DFT results

formula	space group	functional	average formation energy E_f for a vacancy set [eV]
ThMn4Al8	No. 139	DFT-r2SCAN	1.64